- CH3 adsorbed on silicon (100)-(2×1) with one OH and one H on every dimer, the OH groups lined up on the same side of the row, adsorbed without dissociation, 0.85/nm²: r2SCAN+rVV10 (remark: a self-trapped state could be lower; the gap nearly closes, so it's sensitive to the cell and method; at best metastable, as a reacted form is lower in r2SCAN+rVV10; a bond of the surface opens) shift in the local vacuum level above the surface upon adsorption -0.39 eV, absolute Hirshfeld spin moment of the adsorbate 0.01 μB